First-principles data

Calculations on the (1 1 0) half-Heusler PtScSb surface (F-43m) with r2SCAN yield an electron work function of 3.91 eV.
With RPBE, we obtain for the (1 0 0) TlAs surface (C2/m) an electron work function of 3.06 eV.